1. Cu3GaSr4 (Pmm2), neutral vacancy on the strontium sublattice (VSr) (next to 7 Cu and 6 Sr), 32-atom supercell, elemental reference states: DFT (PBEsol) ΔEf 1.77 eV